DFT results

According to PET-OMat-S (machine-learned potential), BaSI (space group C2/m) has a volume of 39 Å³ per atom.